First-principles data

When Al on Zr's site next to Ge on Zr's site in monoclinic ZrO2 (P21/c) (charge -3) is calculated with r2SCAN, the Bader charge of one O atom 0.8 Å from the defect center is -1.42 e, the Bader charge of one O atom 2.1 Å from the defect center is -1.39 e, the Bader charge of one O atom 2.4 Å from the defect center is -1.41 e, the Bader charge of one O atom 2.8 Å from the defect center is -1.31 e, the Bader charge of one Zr atom 2.8 Å from the defect center is 2.63 e and the net Bader charge of one oxygen atom located 3.0 Å from the center of the defect, for the lower-valued of 2 kinds of site there is -1.44 e.
We ran r2SCAN on r2SCAN+rVV10 geometries on an O atom (in C5H7O2; bonded to C, and to Zn of the surface; one of 2 alike) of reacted acetylacetone (enol) (split into C5H7O2 (on Zn) and H (on O)) on wurtzite (B4) ZnO with a bare (10-10) surface (θ = 0.75 nm⁻²) (remark: other products may be lower) and found that its initial-state Bader charge of O (no core hole) is -1.23 e, its atoms-in-molecules (AIM) charge on O with the core vacancy present and its charge counted is -0.75 e and its Bader electron gain ΔN of the adsorbate in response to core ionization (overestimates the transferred charge) is 0.20.
When a surface O atom (bonded to Hf, and to Hf of the adsorbate; 0.3 Å below the adsorbate-free surface's top heavy atom) beside the adsorbed product of the step O-H* + O-HfCl3* → (O)2HfCl2* + HCl (earlier: HfCl4 binds at O-H and loses Cl as HCl) on HfO2 (amorphous, 6.7 surface OH per nm²) (θ = 0.84 nm⁻²) is calculated with r2SCAN on r2SCAN+rVV10 geometries (remark: one small patch, and a learned potential made the glass; the product may have lower forms), the initial-state Bader charge of O (no core hole) is -1.19 e and the atoms-in-molecules (AIM) charge on O with the core vacancy present and its charge counted is -0.71 e.